| compound | space group | case | theory | remark | energy of adsorption per hydrogen atom from 1/2 H2, negative when bound, neglecting zero-point vibrations [eV] |
|---|---|---|---|---|---|
| Ir | Fm-3m | free-standing (100) nanofilm (thickness 0.77 nm), 4 atomic layers, with 6.7 H atoms/nm² adsorbed in an ordered layer on the top face | RPBE on rescaled r2SCAN geometries | not checked against measurements | -0.58 |